tetragonal TlBa2O3Br (space group #129), (001) facet, against: water
functional: DD-RSH-CAM, with the vacuum from r2SCAN
E_vac − E_VBM (DD-RSH-CAM): 6.74 eV
E_vac − E_CBM (DD-RSH-CAM): 4.84 eV

trigonal Zr2N2Se (space group #164), (11-20) facet, against: water
functional: DD-RSH-CAM, with the vacuum from r2SCAN
E_vac − E_VBM (DD-RSH-CAM): 4.43 eV
E_vac − E_CBM (DD-RSH-CAM): 3.25 eV